Calculated properties

formula & case & theory & remark & result \\
\hline
a-In-Ga-O (cation ratio In:Ga = 1:5) & Ga atom (bonded to 5 O; 3.70 Å from the defect) at an O vacancy holding one H (charge +1; as H on metal; the missing O was bonded to 3 Ga; nearest metals Ga at 1.9 Å, Ga at 2.1 Å, Ga at 2.4 Å, Ga at 3.4 Å and Ga at 3.6 Å) & HSE06 on r2SCAN geometries & such values missed their lab check; a learned potential made the glass; includes a lasting rearrangement of the glass & gallium-71 quadrupolar coupling C_Q -12.9 MHz \\
a-In-Ga-O (cation ratio In:Ga = 1:2) & Ga atom (bonded to 5 O; 2.98 Å from the defect) at interstitial H (charge +1; as a hydroxyl; nearest metals Ga at 2.4 Å, Ga at 2.5 Å, In at 2.5 Å, Ga at 2.6 Å and In at 2.8 Å) & r2SCAN meta-GGA & such values missed their lab check; a learned potential made the glass & gallium-71 quadrupolar coupling C_Q 25.4 MHz; EFG asymmetry parameter η 0.71 \\
amorphous Ga2O3 (a-Ga2O3) & Ga atom (bonded to 4 O; 3.09 Å from the defect) at an O vacancy (charge +2; the missing O was bonded to 3 Ga; nearest metals Ga at 2.3 Å, Ga at 2.3 Å, Ga at 2.5 Å, Ga at 3.1 Å and Ga at 3.1 Å) & r2SCAN meta-GGA & such values missed their lab check; a learned potential made the glass & gallium-71 quadrupolar coupling C_Q 13.0 MHz; EFG asymmetry parameter η 0.35 \\
a-Ga-Zn-O (cation ratio Ga:Zn = 5:1) & Ga atom (bonded to 4 O at 1.81 to 1.90 Å) (the higher in coupling of 2 such), defect-free, quenched sample 7 & HSE06 on r2SCAN geometries & such values missed their lab check; a learned potential made the glass & gallium-71 quadrupolar coupling C_Q 19.3 MHz \\
non-crystalline In–Ga–Zn oxide with [In]:[Ga]:[Zn] = 4:1:1 & Ga atom (bonded to 4 O; 2.35 Å from the defect) at an O vacancy holding two H (charge 0; as two H on metals; the missing O was bonded to 4 In; nearest metals In at 2.1 Å, In at 2.2 Å, In at 2.3 Å, In at 2.4 Å and Ga at 3.2 Å) & LAK on r2SCAN geometries & such values missed their lab check; a learned potential made the glass & gallium-71 quadrupolar coupling C_Q 14.5 MHz \\
non-crystalline In–Ga–Zn oxide with [In]:[Ga]:[Zn] = 1:4:1 & Ga atom (bonded to 5 O; 3.90 Å from the defect) at an O vacancy (charge 0; the missing O was bonded to 1 In, 2 Ga and 1 Zn; nearest metals Ga at 1.5 Å, Zn at 1.8 Å, In at 2.3 Å, Ga at 2.8 Å and Zn at 3.1 Å) & HSE06 on r2SCAN geometries & such values missed their lab check; a learned potential made the glass & gallium-71 quadrupolar coupling C_Q -22.0 MHz \\
a-Ga-Zn-O (cation ratio Ga:Zn = 1:1) & Ga atom (bonded to 5 O; to 4 O without the defect; 3.22 Å from the defect) at interstitial H (charge -1; as a hydroxyl; nearest metals Ga at 2.4 Å, Ga at 2.6 Å, Zn at 2.7 Å, Ga at 2.8 Å and Ga at 2.8 Å) & HSE06 on r2SCAN geometries & such values missed their lab check; a learned potential made the glass; metals trap two of the electrons; the sign means little, as η is near 1 & gallium-71 quadrupolar coupling C_Q 17.6 MHz \\
non-crystalline In–Ga–Zn oxide with [In]:[Ga]:[Zn] = 2:3:1 & Ga atom (bonded to 4 O at 1.80 to 1.86 Å) (the lower in coupling of 2 such), defect-free, quenched sample 7 & HSE06 on r2SCAN geometries & such values missed their lab check; a learned potential made the glass & gallium-71 quadrupolar coupling C_Q -9.4 MHz \\